DFT results

In4Te3S in Fmm2 / DFT-PBEsol / highest zone-centre vibration of the computed cell 284.9 cm⁻¹
W5Al6 in Cmmm / PET-OMAD-S (machine-learned potential) / highest zone-centre vibration of the computed cell 424.7 cm⁻¹
AlAgSeSO8 in Cm, No. 8 / MACE-MPA-0 (machine-learned potential) / highest zone-centre vibration of the computed cell 1141 cm⁻¹
TiBiO4 in Cmcm / SevenNet-0 (machine-learned potential) / highest zone-centre vibration of the computed cell 820.6 cm⁻¹